First-principles data

Sc₄BiSb₂ (I4̄2d) by r²SCAN → Fermi-level DOS projected onto Sc 3d orbitals (per eV per Sc atom) 0.48, Fermi-level DOS projected onto Bi 6s orbitals (per eV per Bi atom) 0.003, Fermi-level DOS projected onto Bi 6p orbitals (per eV per Bi atom) 0.084, Fermi-level DOS projected onto Sb 5s orbitals (per eV per Sb atom) 0.005, Fermi-level DOS projected onto Sb 5p orbitals (per eV per Sb atom) 0.075
LaY2Pt2AgIn3 (Amm2) by r²SCAN → Fermi-level DOS projected onto La 5d orbitals (per eV per La atom) 0.64, Fermi-level DOS projected onto La 4f orbitals (per eV per La atom) 0.072, Fermi-level DOS projected onto Y 4d orbitals (per eV per Y atom) 0.58, Fermi-level DOS projected onto Pt 5d orbitals (per eV per Pt atom) 0.16, Fermi-level DOS projected onto Ag 4d orbitals (per eV per Ag atom) 0.046, Fermi-level DOS projected onto In 5s orbitals (per eV per In atom) 0.030
TlNiO₃ (Pnma) by r2SCAN+U → Fermi-level DOS projected onto Tl 6s orbitals (per eV per Tl atom) 0.003, Fermi-level DOS projected onto Tl 6p orbitals (per eV per Tl atom) 0.005, Fermi-level DOS projected onto Ni 3d orbitals (per eV per Ni atom) 0.18, Fermi-level DOS projected onto O 2p orbitals (per eV per O atom) 0.16
Sc3AuN (C2/c) by r²SCAN → Fermi-level DOS projected onto Sc 3d orbitals (per eV per Sc atom) 0.96, Fermi-level DOS projected onto Au 5d orbitals (per eV per Au atom) 0.074, Fermi-level DOS projected onto N 2p orbitals (per eV per N atom) 0.041
HfTa₂Ru (Immm) by r²SCAN → Fermi-level DOS projected onto Hf 5d orbitals (per eV per Hf atom) 0.37, Fermi-level DOS projected onto Ta 5d orbitals (per eV per Ta atom) 0.44, Fermi-level DOS projected onto Ru 4d orbitals (per eV per Ru atom) 0.18
Sr₂PdIn₃ (Cm) by r²SCAN → Fermi-level DOS projected onto Sr 4d orbitals (per eV per Sr atom) 0.29, Fermi-level DOS projected onto Pd 4d orbitals (per eV per Pd atom) 0.13, Fermi-level DOS projected onto In 5s orbitals (per eV per In atom) 0.039, Fermi-level DOS projected onto In 5p orbitals (per eV per In atom) 0.30
YPd₄CuSn₂ (R3̄m) by r²SCAN → Fermi-level DOS projected onto Y 4d orbitals (per eV per Y atom) 0.54, Fermi-level DOS projected onto Pd 4d orbitals (per eV per Pd atom) 0.27, Fermi-level DOS projected onto Cu 3d orbitals (per eV per Cu atom) 0.18, Fermi-level DOS projected onto Sn 5s orbitals (per eV per Sn atom) 0.071, Fermi-level DOS projected onto Sn 5p orbitals (per eV per Sn atom) 0.51
Na₃CeTh₂Te₆ (C2/m) by r2SCAN+rVV10 → Fermi-level DOS projected onto Ce 5d orbitals (per eV per Ce atom) 1.15, Fermi-level DOS projected onto Ce 4f orbitals (per eV per Ce atom) 1.93, Fermi-level DOS projected onto Th 6d orbitals (per eV per Th atom) 1.69, Fermi-level DOS projected onto Th 5f orbitals (per eV per Th atom) 0.42, Fermi-level DOS projected onto Te 5s orbitals (per eV per Te atom) 0.005, Fermi-level DOS projected onto Te 5p orbitals (per eV per Te atom) 0.11
Sc₅Ni₂In₄ (Pbam) by r²SCAN → Fermi-level DOS projected onto Sc 3d orbitals (per eV per Sc atom) 0.61, Fermi-level DOS projected onto Ni 3d orbitals (per eV per Ni atom) 0.23, Fermi-level DOS projected onto In 5s orbitals (per eV per In atom) 0.022, Fermi-level DOS projected onto In 5p orbitals (per eV per In atom) 0.26
TiWMnFe (F4̄3m) by r²SCAN → Fermi-level DOS projected onto Ti 3d orbitals (per eV per Ti atom) 0.54, Fermi-level DOS projected onto W 5d orbitals (per eV per W atom) 0.45, Fermi-level DOS projected onto Mn 3d orbitals (per eV per Mn atom) 0.42, Fermi-level DOS projected onto Fe 3d orbitals (per eV per Fe atom) 0.58
LaAgSn₂ (Cmcm) by r²SCAN → Fermi-level DOS projected onto La 5d orbitals (per eV per La atom) 0.56, Fermi-level DOS projected onto La 4f orbitals (per eV per La atom) 0.17, Fermi-level DOS projected onto Ag 4d orbitals (per eV per Ag atom) 0.049, Fermi-level DOS projected onto Sn 5s orbitals (per eV per Sn atom) 0.079, Fermi-level DOS projected onto Sn 5p orbitals (per eV per Sn atom) 0.27
RuAl14 (P42/mnm) by r²SCAN → Fermi-level DOS projected onto Ru 4d orbitals (per eV per Ru atom) 0.62, Fermi-level DOS projected onto Al 3p orbitals (per eV per Al atom) 0.25
Y₄InTe₃ (Cmmm) by r2SCAN+rVV10 → Fermi-level DOS projected onto Y 4d orbitals (per eV per Y atom) 0.59, Fermi-level DOS projected onto In 5s orbitals (per eV per In atom) 0.003, Fermi-level DOS projected onto In 5p orbitals (per eV per In atom) 0.39, Fermi-level DOS projected onto Te 5s orbitals (per eV per Te atom) 0.004, Fermi-level DOS projected onto Te 5p orbitals (per eV per Te atom) 0.071
Ca4Pd3Ag2 (C2/m) by r²SCAN → Fermi-level DOS projected onto Ca 3d orbitals (per eV per Ca atom) 0.35, Fermi-level DOS projected onto Pd 4d orbitals (per eV per Pd atom) 0.12, Fermi-level DOS projected onto Ag 4d orbitals (per eV per Ag atom) 0.029
Mg6ZnIn (P4/mmm) by r²SCAN → Fermi-level DOS projected onto Zn 3d orbitals (per eV per Zn atom) 0.006, Fermi-level DOS projected onto In 5s orbitals (per eV per In atom) 0.056, Fermi-level DOS projected onto In 5p orbitals (per eV per In atom) 0.60
Ba₃Mn₂PuO₉ (P3̄m1) by r2SCAN+U → Fermi-level DOS projected onto Ba 5d orbitals (per eV per Ba atom) 0.001, Fermi-level DOS projected onto Mn 3d orbitals (per eV per Mn atom) 0.055, Fermi-level DOS projected onto Pu 6d orbitals (per eV per Pu atom) 0.006, Fermi-level DOS projected onto Pu 5f orbitals (per eV per Pu atom) 0.097, Fermi-level DOS projected onto O 2p orbitals (per eV per O atom) 0.018